First-principles data

| Crystal | Symmetry | System | Method | Result |
|---|---|---|---|---|
| Ti8Mo2NiPd | #139 | - | hybrid DFT (HSE06) | calculated band gap Eg 0.00 eV |
| B2NP | P-4m2 | - | r²SCAN+D3(BJ) | electron band mass 0.32 m_e |
| Bi2O2Se | #139 | +2.4% shear strain between [100] and [001] | DFT-PBEsol | E_strain 0.648 meV/atom; σ_shear 0.475 GPa |
| ordered La3As1.5P0.5 | #8 | +1% uniaxial strain along [100] | hybrid DFT (HSE06) | calculated band gap Eg 0.00 eV |
| Ag7Sn | #225 | - | DFT (LDA) | electronic density of states near the Fermi level (within about 0.2 eV) 0.257 states/eV per atom |
| HgIn4As4S | #160 | - | HISS | electron band mass 0.05 m_e |
| ordered Mg0.5Zn0.5O | #123 | at 15 GPa | DFT (r2SCAN) | V/N 8.9 Å³/atom |
| SrHfCuAs2 | #119 | - | r²SCAN+rVV10 | E_form -0.87 eV/atom |
| Zn2CuAl | #65 | - | r²SCAN-L | electronic density of states near the Fermi level (within about 0.2 eV) 0.284 states/eV per atom; mean Fermi speed 10.25 10⁵ m/s |
| BaRuP | #129 | on the lattice of SrRuP | SCAN | electronic density of states near the Fermi level (within about 0.2 eV) 0.697 states/eV per atom |
| Na3AuSe2 | #167 | - | MACE-MPA-0 (machine-learned potential) | E_form -0.91 eV/atom |
| Ac4N2O2BrCl | C222 | - | r²SCANh | calculated band gap Eg 1.86 eV |